{"compound": "MoTa3Nb2C3", "space_group": "P3m1", "method": "DFT (PBEsol)", "computed band gap [eV]": 0.00}
{"compound": "CdSnAsSb", "space_group": "R3m", "system": "+4.5% [0001] uniaxial strain, lateral dimensions fixed", "method": "DFT (PBEsol)", "computed band gap [eV]": 0.00}
{"compound": "SrPdCd4", "space_group": "P-6m2", "system": "on the lattice of SrPdAg4", "method": "optB86b-vdW", "computed band gap [eV]": 0.00}
{"compound": "WPt2Cu", "space_group": "P4/mmm", "method": "HISS+SOC", "computed band gap [eV]": 0.00}
{"compound": "Nb2PdSi2", "space_group": "Immm", "system": "+1.5% uniaxial strain along [100]", "method": "r²SCAN-L", "computed band gap [eV]": 0.00}
{"compound": "MgCd3Te4", "space_group": "P-4m2", "method": "hybrid DFT (HSE06)", "computed band gap [eV]": 1.88}
{"compound": "Ca3AsBrCl2", "space_group": "P4/mmm", "method": "DFT (LDA)", "computed band gap [eV]": 1.52}
{"compound": "MgWCl6", "space_group": "R-3", "method": "HSEsol", "remark": "doubtful: the run may have ended in a false, metastable or unconverged electronic or spin state", "computed band gap [eV]": 0.00}